With r2SCAN+rVV10, we obtain for Al7Se10 in R32 an Al–Se nearest-neighbor distance of 2.33 Å. With DFT (r2SCAN), we obtain for Ni6PtCu5 in Immm a Ni–Cu nearest-neighbor distance of 2.46 Å, a distance between nearest copper atoms of 2.48 Å and a Ni–Pt nearest-neighbor distance of 2.54 Å. With r2SCAN+rVV10, we obtain for K5Se3 in I4/m a distance between nearest selenium atoms of 2.43 Å, a distance between nearest potassium atoms of 3.00 Å and a K–Se nearest-neighbor distance of 3.19 Å. Calculations on C8H6AgNO2 in P21/c with r2SCAN+rVV10 yield a C–H nearest-neighbor distance of 1.08 Å, a C–O nearest-neighbor distance of 1.25 Å, a distance between nearest carbon atoms of 1.34 Å, a C–N nearest-neighbor distance of 1.34 Å and an Ag–N nearest-neighbor distance of 2.12 Å. Calculations on CoPt9Al2 in P4/mmm with DFT (r2SCAN) yield a Co–Pt nearest-neighbor distance of 2.74 Å, a Pt–Al nearest-neighbor distance of 2.74 Å and a distance between nearest platinum atoms of 2.74 Å. Calculations on TlSbSe2 in P2_1/m with r2SCAN+rVV10 yield a Sb–Se nearest-neighbor distance of 2.59 Å and a Tl–Se nearest-neighbor distance of 3.02 Å. With r2SCAN+rVV10, we obtain for Y4NBr3Cl2 in C2/m an Y–N nearest-neighbor distance of 2.33 Å, an Y–Cl nearest-neighbor distance of 2.72 Å and an Y–Br nearest-neighbor distance of 2.90 Å. With DFT (r2SCAN), we obtain for Ru2GaB in Cmcm a Ru–B nearest-neighbor distance of 2.16 Å and a Ga–B nearest-neighbor distance of 2.36 Å. With r2SCAN+rVV10, we obtain for (H3O)SbF6 in I2_13 an O–H nearest-neighbor distance of 0.99 Å, a H–F nearest-neighbor distance of 1.59 Å and a Sb–F nearest-neighbor distance of 1.87 Å. With r2SCAN+rVV10, we obtain for C4H18CaCl2O8 in C2/c a H–O nearest-neighbor distance of 0.97 Å, a H–C nearest-neighbor distance of 1.09 Å, a H–Cl nearest-neighbor distance of 2.15 Å and a Ca–O nearest-neighbor distance of 2.37 Å. Calculations on La5Os2O12 in C2/m with DFT (r2SCAN) yield an Os–O nearest-neighbor distance of 1.98 Å and a La–O nearest-neighbor distance of 2.40 Å. Calculations on YRh2PdB in P4/mmm with DFT (r2SCAN) yield a Rh–B nearest-neighbor distance of 2.10 Å, a Pd–B nearest-neighbor distance of 2.11 Å and an Y–Pd nearest-neighbor distance of 2.96 Å. With r2SCAN+rVV10, we obtain for KAgSbSe3 in P2_1/m an Ag–Se nearest-neighbor distance of 2.66 Å, a Sb–Se nearest-neighbor distance of 2.75 Å and a K–Se nearest-neighbor distance of 3.31 Å. With DFT (r2SCAN), we obtain for CaIr4As12 in Im-3 an Ir–As nearest-neighbor distance of 2.47 Å and a Ca–As nearest-neighbor distance of 3.22 Å. Calculations on La6ScIn5 in P2/m with DFT (r2SCAN) yield a distance between nearest lanthanum atoms of 3.29 Å, a La–In nearest-neighbor distance of 3.36 Å and a Sc–In nearest-neighbor distance of 3.37 Å. With DFT (r2SCAN), we obtain for Sc3PdGa in Cmcm a Sc–Ga nearest-neighbor distance of 2.85 Å and a Sc–Pd nearest-neighbor distance of 2.87 Å.